Calculated properties

Compound	Case	Functional	Remark	Shortest O–Hf bond length [Å]	Longest O–Hf bond [Å]	d(O–Zr_ads) [Å]
hydroxylated monoclinic HfO2(-111), with 2.3 terminal OH and 2.3 bridging OH per nm²	surface O atom (bonded to 3 Hf, and to Zr of the adsorbate; 1.2 Å below the adsorbate-free surface's top heavy atom) beside the adsorbed product of the step O-Zr(NMe2)3* + H2O → O-Zr(NMe2)2(OH)* + HNMe2 (earlier: Zr(NMe2)4 binds at O-H and loses NMe2 as HNMe2), coverage 0.76 per nm²	r²SCAN+rVV10	the product may have lower forms	2.21	2.28	2.18